DFT results

* a-HfO2 (6.7 OH/nm²), surface O atom (bonded to H, and to Si of the adsorbate; accepting an H bond from O, donating an H bond to O; 0.8 Å below the adsorbate-free surface's top heavy atom) beside reacted SiH2 (turned into H3OSi (with OH from the slab, on O)), coverage 0.84 × 10¹⁴ cm⁻²: r²SCAN ΔSCF on r²SCAN+rVV10 geometries (remark: its lab check passed, but had no case like this; one small patch, and a learned potential made the glass; other products may be lower) core-level O 1s binding energy (from the vacuum level of the adsorbate-free surface, calibrated to one measured line) 536.27 eV, core-level O 1s binding-energy shift (relative to the substrate's own line) 1.92 eV, initial-state part of the O 1s shift (relative to the substrate's own line) 0.57 eV, final-state (screening) part of the O 1s shift (relative to the substrate's own line) 1.35 eV
* OH-terminated α-cristobalite SiO2(101) bearing 4.9 single Si–OH groups per square nanometer, O atom (in C8H23OSb2Si2; bonded to C and Sb; accepting an H bond from O) of the adsorbed product of the step O-Sb(OEt)2* + Sb(SiMe3)3 → O-Sb(OEt)(Sb(SiMe3)2)* + SiMe3(OEt) (earlier: Sb(OEt)3 binds at O-H and loses OEt as EtOH), coverage 0.61 × 10¹⁴ cm⁻²: r²SCAN ΔSCF on r²SCAN+rVV10 geometries (remark: its lab check passed, but had no case like this; the product may have lower forms; less sure, as electrons probably drifted into a level that the hole pulls down) core-level O 1s binding energy (from the vacuum level of the adsorbate-free surface, calibrated to one measured line) 537.10 eV, core-level O 1s binding-energy shift (relative to the substrate's own line) -0.87 eV, final-state (screening) part of the O 1s shift (relative to the substrate's own line) -1.02 eV
* ZnO(10-10) (wurtzite), hydroxylated, with 3.0 terminal OH/nm², 3.0 bridging OH/nm² and 3.0 H2O/nm², surface O atom (bonded to Zn, and to Ta of the adsorbate; accepting an H bond from O; level with the adsorbate-free surface's top heavy atom) beside the adsorbed product of the step O-H* + Ta(NMe2)5 → O-Ta(NMe2)4* + HNMe2, coverage 0.75 × 10¹⁴ cm⁻²: r²SCAN ΔSCF on r²SCAN+rVV10 geometries (remark: its lab check passed, but had no case like this; the product may have lower forms) core-level O 1s binding energy (from the vacuum level of the adsorbate-free surface, calibrated to one measured line) 534.83 eV, core-level O 1s binding-energy shift (relative to the substrate's own line) -0.13 eV, initial-state part of the O 1s shift (relative to the substrate's own line) -0.26 eV, final-state (screening) part of the O 1s shift (relative to the substrate's own line) 0.13 eV